DFT results

Formula, Space group, System, Theory, Remark, Result
amorphous InGaZnO4 surface model (OH coverage = 6.9 nm⁻²), -, "band of the bend of OH bonded to Ga and In (the highest in wavenumber of 3 such; one mode per cell), 1.2 nm² cell", GGA-PBEsol, "not checked against measurements; one small patch, and a learned potential made the glass", per-cell infrared absorption intensity for light polarized normal to the surface 5.6 km/mol
W, Im-3m, "step edge parallel to [1-11] between (110) terraces, unreconstructed, one layer high, from the vicinal (4 3 -1) surface with terraces 9.0 Å wide", r2SCAN+rVV10 on rescaled PBEsol geometries, this method missed its lab check, step energy per repeat unit along the edge 582 meV; ledge energy per unit length 212.0 meV/Å
Si-I, -, "substitutional Pt atom, in its lowest form at each charge", HSE, the spin is unsure, "minimum principal component of the elastic dipole tensor, charge state -1, Fermi level at the valence band maximum (positive for expansion) -8.2 eV; intermediate principal value of the elastic dipole tensor (positive = expansive) for charge state -1, Fermi level at the VBM -2.1 eV; highest principal component of the elastic dipole tensor, P_max (charge state -1, Fermi level at the valence band maximum, positive for expansion of the host) 6.9 eV"
gaseous In(OiPr)3, -, name: triisopropoxoindium, ωB97M-V without VV10//ωB97X-D3(BJ), not checked against measurements, electronic contribution to the mean static polarizability 23.6 Å^3
anatase TiO2, -, "Cu dopant on a Ti site, with the pure elements as reservoirs", rev-vdW-DF2 with HSE06 band edges, not checked against measurements, energy of defect formation with the Fermi level at the gap centre 9.37 eV; most stable charge state with the Fermi level at midgap -1 e
sublimation Ga2(NEt2)2(tBu)2Cl2(s) → Ga2(NEt2)2(tBu)2Cl2(g), -, "molecular crystal, space group P-1, 1 formula unit per primitive cell", r2SCAN-D4//rev-vdW-DF2, the same calculation in rev-vdW-DF2 missed its lab check on differences between like compounds, E_sub (no ZPE or thermal corrections) 124.9 kJ/mol; enthalpy of sublimation at 298 K 122.0 kJ/mol; D4 term of the sublimation energy excluding zero-point and thermal effects 81.6 kJ/mol
reaction Nb(CH3O)5(g) + 2 SiH3N(CH3)2(g) → NbSi2(s) + 2 CH3NCH2(g) + 5 CO(g) + 23/2 H2(g), -, -, r2SCAN+rVV10//rev-vdW-DF2, "this method missed its lab check, putting depositions too far uphill", electronic reaction energy ΔEr 13.63 eV; reaction free energy at 200 °C with each gas at 1 bar 1.90 eV; reaction free energy at 300 °C with each gas at 1 bar -0.07 eV; reaction free energy at 400 °C with each gas at 1 bar -2.04 eV
wurtzite ZnO, -, "Pt dopant on a Zn site, charge +1, spin 1/2, about Cs symmetry, nucleus: O with 4 Zn at 1.98 to 1.99 Å, 3.4 Å from the atom with the most spin", r2SCAN on HSE06 geometries, -, ¹⁷O quadrupole coupling constant 0.47 MHz; ∫(ρ↑ − ρ↓) dV over the atom's Voronoi cell 0.019 electrons
Pca2₁ HfO2 with La on 12.5% and Nb on 12.5% of the cation sites, -, "stress-free, one quasi-random Hf24La4Nb4O64 cell, lowest unconstrained path found for polarization reversal in 32 formula units", r2SCAN+rVV10, not checked against measurements, energy barrier for polarization reversal 4.0 meV per formula unit
amorphous AlN, -, "one Ne atom, at one cell's lowest site, centred 1.57 Å from the nearest atom of the undisturbed glass, closest contact Ne to Al 2.26 Å", rev-vdW-DF2 on r2SCAN+rVV10 geometries, not checked against measurements; a learned potential made the glass; bonds of the glass change; counted from a lower form of the glass, "insertion energy (from the gas phase, negative when bound) 1.39 eV"
V_O near the a-Al2O3/a-InGa3Zn2O8 interface, -, "3.9 Å into the amorphous InGa3Zn2O8 from interface 2, at a site bonded to 2 Ga + 1 Zn", TASK, one site in one model; a lower structure may be missing; the same calculation in HSE06 missed its lab check, U_eff (q = +1) -1.23 eV
the gas-phase dissociative ionization e⁻ + NbO(OH)3 → Nb(OH)3 + O⁺ + 2 e⁻, -, -, CCSD(T)//ωB97X-D3(BJ), not checked against measurements; a ground state's spin is unsure, thermodynamic threshold (T = 0 K) 21.41 eV